compound & system & method & remark & core-level In 3d binding-energy shift (relative to its element's mean in the defect-free film) [eV] \\
\hline
amorphous-phase InGaZnO4 & In atom (with a share of the trapped electrons; neighbours O at 2.14, 2.19 and 2.25 Å; nearest metal In at 2.97 Å; 1.51 Å from the defect) at an O vacancy (charge 0; the missing O was bonded to 3 In and 1 Ga; nearest metals In at 1.5 Å, In at 2.1 Å, Ga at 2.5 Å, In at 2.8 Å and Ga at 3.5 Å) & LAK ΔSCF on r2SCAN geometries & not checked against measurements; a learned potential made the glass & -0.50 \\